* clean Co(0001), Cl atom (in Cl2MoO; bonded to Mo) of the adsorbed product of the step MoO2Cl2 → MoOCl2* + O*, θ = 1.19 nm⁻²: r²SCAN on r²SCAN+rVV10 geometries (remark: the product may have lower forms) Bader effective charge of chlorine in the ground state -0.51 e, atoms-in-molecules (AIM) charge on Cl with the core vacancy present and its charge counted 0.02 e, gain in QTAIM electron population of the adsorbate due to the core hole (exaggerates the charge transfer) 0.81
* hydrogen interstitial in a-InGaZnO4, averaged over samples, Fermi level at EC, chemical potential from ½H2: DD-PBE0 (remark: a learned potential made the glass; the activation energy is too high, to judge by measurements) formation energy of the most stable site plus percolation barrier for migration, charge +1 0.73 eV
* amorphous HfO2/amorphous InGa3Zn2O8 heterostructure, Hf atom (bonded to 8 O at 2.04 to 2.57 Å; 3.4 Å into the amorphous HfO2 from the interface) in a stack: PBEsol ΔSCF on HSE06 geometries (remark: atoms' shifts narrowly missed their lab check; one small model of the interface; the frozen core made Hf's shifts 21% too large in test molecules) Hf 4f XPS peak shift towards higher binding energy from the average position inside the amorphous HfO2 0.11 eV, Hf 4f XPS shift (initial-state part, referenced to the average peak position inside the amorphous HfO2 film) 0.16 eV, final-state contribution to the Hf 4f core-level shift relative to the mean line inside the amorphous HfO2 -0.05 eV
* vacant O site in amorphous In–Ga–Zn oxide (In:Ga:Zn = 2:3:1), realization no. 5 of the 174-atom cell: r2SCAN (remark: a learned potential made the glass; not checked against measurements) Em (long-range, from the deepest site), q = +2 1.37 eV
* amorphous In-Ga-Zn-O (In:Ga:Zn = 1:1:4), In atom (neighbours O at 2.05, 2.06, 2.18, 2.19 and 2.30 Å; nearest metal Zn at 3.07 Å; 3.55 Å from the defect) at interstitial H (charge 0; as H on metal; nearest metals Zn at 1.7 Å, Zn at 2.0 Å, Zn at 3.0 Å, Zn at 3.2 Å and In at 3.3 Å): LAK on r²SCAN geometries (remark: a learned potential made the glass; the structure isn't a minimum in HSE06; the isotropic part lacks core polarization; this form is never the stable one in HSE06) isotropic hyperfine parameter a for In-115 -25.8 MHz, ¹¹⁵In A-tensor principal value (smallest by absolute value) -25.0 MHz, intermediate-magnitude principal value of the ¹¹⁵In hyperfine tensor -26.0 MHz, ¹¹⁵In hyperfine interaction along the principal axis of strongest coupling -26.4 MHz
* the gas-phase dissociative ionization e⁻ + SbCl2(SMe) → SbCl(SMe)⁺ + Cl + 2 e⁻: PBE0-D3(BJ)//ωB97X-D3(BJ) (remark: not checked against measurements) thermochemical threshold at 0 K 10.84 eV
* gas-phase dissociation Si(O)MeF → SiMeF + O: PBE0-D3(BJ)//ωB97X-D3(BJ) (remark: not checked against measurements) bond dissociation energy at 0 K 6.11 eV
* methylated amorphous SiO2 (a model of SiOCH), with 2.8 Si-CH3 and 1.4 OH per nm², reaction BuSH → SBu* + H* (by S-H scission, opening one of the surface's Si-O bonds; BuSH = butanethiol), 1.45 nm² cell, gas at 10 Pa: transition-state theory on ωB97M-V//r²SCAN+rVV10 (remark: r2SCAN+rVV10 missed its lab check on sticking probabilities; one patch of a glass that a learned potential made; the slab may have a lower form) Arrhenius Ea of the reaction from the adsorbed state at 250 °C 1.54 eV, log10 k_fwd (k_fwd in s⁻¹, adsorbed reactant) at 250 °C -3.2, log10 of the reverse rate constant in s⁻¹ at 250 °C 1.8, log10 of forward reaction events per site per second at 250 °C, disregarding the reverse reaction -9.4